compound, space group, theory, net spin moment [μ_B/atom]
NpHgLiCl₆, P312, r2SCAN+rVV10, 0.0
PuGe₃, Pm3̄m, r2SCAN meta-GGA, 0.0
PtCo₃, Cmmm, r2SCAN meta-GGA, 1.6
Ti₂NpK₃O₈, P3̄m1, r2SCAN+U, 0.1
Cs3Na2NpCl9, P-3m1, r2SCAN+rVV10, 0.2
Ac2NiNpO8, P-1, r2SCAN+U, 0.1
hexagonal perovskite WCr₂Ba₃O₉, -, r2SCAN+U, 0.0
SnY₅, Cmmm, r2SCAN meta-GGA, 0.0
SnCuAc₂O₆, C2/m, r2SCAN meta-GGA, 0.0
Co₂PuLiP₂, P3̄m1, r2SCAN meta-GGA, 0.0
CoYSiN, P4/nmm, r2SCAN meta-GGA, 0.0
UKCsS₃, C2/c, r2SCAN+rVV10, 0.3
W₂Y₂O₇, C2/m, r2SCAN+U, 0.0
Eu₄KF₁₀, I4/m, r2SCAN meta-GGA, 1.8
GdRu2SiC, Cmcm, r2SCAN meta-GGA, 0.0
RhCo₂W, Amm2, r2SCAN meta-GGA, 0.0